DFT results

PBEsol ΔSCF on r2SCAN+rVV10 geometries predicts that a V atom (in ClH2NOV; bonded to O, N and Cl, and to O of the surface) of the adsorbed product of the step O-VOCl2* + NH3 → O-VOCl(NH2)* + HCl (earlier: VOCl3 binds at O-H and loses Cl as HCl) on α-cristobalite SiO2 (101) with silanol number α_OH = 4.9 nm⁻² (single silanols) (coverage 0.61 per nm²) (remark: not checked against measurements; the product may have lower forms; less sure, as electrons probably drifted into a level that the hole pulls down; less sure for a transition metal in a compound) has a V 2p3/2 core-electron binding energy shift (ΔCEBE) from V attached to O and 3 Cl in gaseous VOCl3 of -1.24 eV.